Simulation summary

When Ba2Pd6CuSi (No. 12) is calculated with r²SCAN, the C46 is -8.2 GPa. When SrMgNiH4 (No. 198) is calculated with r²SCAN, the C11 is 90.6 GPa, the C12 is 32.9 GPa and the C44 is 35.7 GPa. We ran r²SCAN on ScRh6Ga5 (No. 65) and found that its C44 is 92.0 GPa, its C55 is 89.1 GPa and its C66 is 65.7 GPa. We ran r²SCAN on CaLa2Ni3Pt6 (R-3m) and found that its C11 is 244 GPa, its C12 is 120 GPa, its C13 is 103 GPa, its C33 is 243 GPa, its C44 is 50.3 GPa and its C14 is 9.3 GPa. When dolomite-type MgCd(CO3)2 (R-3) is calculated with r²SCAN, the C11 is 233 GPa, the C12 is 89.1 GPa, the C13 is 72.8 GPa, the C33 is 127 GPa, the C44 is 43.6 GPa and the C14 is 17.4 GPa. When Ga3Bi (Pm-3m) is calculated with r²SCAN (remark: elastically unstable), the C11 is 44.2 GPa, the C12 is 48.5 GPa and the C44 is 5.3 GPa. We ran r²SCAN on δ-Ni2Al3 (P-3m1) and found that its C11 is 271 GPa, its C12 is 88.2 GPa, its C13 is 69.1 GPa, its C33 is 319 GPa, its C44 is 100 GPa and its C14 is -0.6 GPa. We ran r²SCAN on Sr2PdGa3 (No. 25) and found that its C44 is 19.7 GPa, its C55 is 23.4 GPa and its C66 is 27.0 GPa. When tellurite (TeO2) is calculated with r2SCAN+rVV10, the C11 is 179 GPa, the C12 is 13.0 GPa, the C13 is 9.2 GPa, the C22 is 76.5 GPa, the C23 is 22.0 GPa and the C33 is 32.6 GPa. We ran r²SCAN on LaTeO4F (No. 12) and found that its C46 is 2.3 GPa. When KMoSbO5 (No. 14) is calculated with r²SCAN, the C44 is 19.7 GPa, the C55 is 19.7 GPa, the C66 is 19.1 GPa, the C15 is -0.4 GPa, the C25 is 2.0 GPa and the C35 is -2.2 GPa. We ran r²SCAN on Sr2Ag4InSn3 (No. 115) and found that its C11 is 83.6 GPa, its C12 is 31.1 GPa, its C13 is 50.7 GPa, its C33 is 84.7 GPa, its C44 is 19.2 GPa and its C66 is 20.7 GPa. We ran r²SCAN on SrLaAuS3 (Cmcm) (remark: elastically unstable) and found that its C11 is 118 GPa, its C12 is 38.5 GPa, its C13 is 25.5 GPa, its C22 is 74.0 GPa, its C23 is 33.1 GPa and its C33 is 90.0 GPa. We ran r2SCAN+U on CaWF6 (R-3) (remark: elastically unstable) and found that its C15 is 12.4 GPa. When SrScAg2 (No. 123) is calculated with r²SCAN, the C11 is 70.1 GPa, the C12 is 44.2 GPa, the C13 is 36.0 GPa, the C33 is 88.2 GPa, the C44 is 21.1 GPa and the C66 is 27.3 GPa. We ran r2SCAN+rVV10 on C9H13ClN2O2 (No. 2) and found that its C24 is -2.1 GPa, its C25 is 1.3 GPa, its C26 is 0.6 GPa, its C34 is 3.1 GPa, its C35 is 2.2 GPa and its C36 is -0.2 GPa. When CaBi4O9 (No. 13) is calculated with r²SCAN, the C46 is 0.3 GPa. When K2MnH9 (No. 189) is calculated with r²SCAN, the C11 is 33.8 GPa, the C12 is 17.2 GPa, the C13 is 13.6 GPa, the C33 is 32.0 GPa and the C44 is 10.8 GPa. When C14H18BrNOS (No. 4) is calculated with r2SCAN+rVV10, the C11 is 26.1 GPa, the C12 is 5.1 GPa, the C13 is 9.1 GPa, the C22 is 19.8 GPa, the C23 is 7.7 GPa and the C33 is 13.4 GPa. When Ba2SnS4 (No. 14) is calculated with r2SCAN+rVV10, the C44 is 20.0 GPa, the C55 is 10.3 GPa, the C66 is 24.2 GPa, the C15 is -6.6 GPa, the C25 is 1.9 GPa and the C35 is -1.0 GPa. When LaIr3Pt2 (No. 191) is calculated with r²SCAN, the C11 is 328 GPa, the C12 is 172 GPa, the C13 is 150 GPa, the C33 is 441 GPa and the C44 is 105 GPa. When HfPt6Zn5 (Cmmm) is calculated with r²SCAN, the C44 is 88.5 GPa, the C55 is 76.4 GPa and the C66 is 111 GPa. When Ca2TiTaO6 (No. 12) is calculated with r2SCAN+U, the C46 is -22.6 GPa. We ran r²SCAN on BaCa2ZnS4 (No. 63) and found that its C44 is 19.2 GPa, its C55 is 32.0 GPa and its C66 is 43.0 GPa.